Calculated properties

SnHf$_{2}$Pb$_{3}$O$_{9}$ in P3m1
functional: MACE-MPA-0 (machine-learned potential)
bulk modulus B$_{0}$: 130 GPa

Mn$_{4}$PdCo$_{3}$ in Im$\bar{3}$m
functional: PET-OMat-S (machine-learned potential)
bulk modulus B$_{0}$: 200 GPa

Zr3MoSi2 in Fmm2
functional: MACE-MPA-0 (machine-learned potential)
bulk modulus B$_{0}$: 137 GPa

HgZn3SeTe3 in Pmm2
functional: SevenNet-l3i5 (machine-learned potential)
bulk modulus B$_{0}$: 43 GPa

SnInNi$_{2}$ in P6$_{3}$/mmc
functional: PET-OMat-S (machine-learned potential)
bulk modulus B$_{0}$: 109 GPa

Ni$_{2}$GeSb in P$\bar{6}$m2
functional: PET-OMat-S (machine-learned potential)
bulk modulus B$_{0}$: 123 GPa

NbBSe in R-3m
functional: HSE06+D3(BJ)
bulk modulus B$_{0}$: 102 GPa

YHfInAl in P4mm
functional: HSE06 hybrid DFT
bulk modulus B$_{0}$: 83 GPa

AlZnNi$_{3}$Sr in P2/m
functional: DFT (PBEsol)
bulk modulus B$_{0}$: 104 GPa

Ba$_{3}$SrAsBiO in Imm2
functional: SevenNet-l3i5 (machine-learned potential)
bulk modulus B$_{0}$: 24 GPa

ZnHg$_{2}$PbS$_{4}$ in I$\bar{4}$2m
functional: DFT (PBEsol)
bulk modulus B$_{0}$: 56 GPa

AlGa$_{3}$In$_{2}$P$_{2}$As$_{4}$ in P1
functional: DFT (PBEsol)
bulk modulus B$_{0}$: 68 GPa

TlCsTe in P3m1
functional: DFT (PBEsol)
bulk modulus B$_{0}$: 15 GPa

WFeCoSi in F-43m
functional: HSE06 hybrid DFT
bulk modulus B$_{0}$: 245 GPa

InAgTe$_{2}$O$_{8}$ in C2/m
functional: SevenNet-0 (machine-learned potential)
bulk modulus B$_{0}$: 24 GPa

2H-zinc monoselenide
functional: PET-OMAD-S (machine-learned potential)
bulk modulus B$_{0}$: 64 GPa
experiment: ZnSe (zincblende, F-43m): bulk modulus = 62.4 GPa

Al$_{5}$Ta$_{3}$ in Cmmm
functional: PET-OMAD-S (machine-learned potential)
bulk modulus B$_{0}$: 140 GPa

ordered MgTe$_{0.75}$S$_{0.25}$ in P$\bar{4}$3m
functional: PET-MAD-S 1.6 (machine-learned potential)
bulk modulus B$_{0}$: 40 GPa

Mo$_{2}$B$_{3}$ in Imm2
functional: SevenNet-l3i5 (machine-learned potential)
bulk modulus B$_{0}$: 302 GPa

ordered PbGe$_{0.5}$Si$_{2.5}$ in P3m1
functional: PET-OMat-S (machine-learned potential)
bulk modulus B$_{0}$: 55 GPa

Zn$_{3}$Hg$_{3}$Se$_{2}$S$_{2}$Te$_{2}$ in Cm
functional: Stillinger-Weber (force field)
bulk modulus B$_{0}$: 65 GPa

CdBeSe$_{2}$ in Pmn2$_{1}$
functional: PET-MAD-S 1.6 (machine-learned potential)
bulk modulus B$_{0}$: 58 GPa

monoclinic ordered Rb₀.₅K₀.₅SbS₂ in C2
functional: PET-OMat-S+D3(BJ) (machine-learned potential)
bulk modulus B$_{0}$: 19 GPa

NiRhSr in Imma
functional: DFT (PBEsol)
bulk modulus B$_{0}$: 108 GPa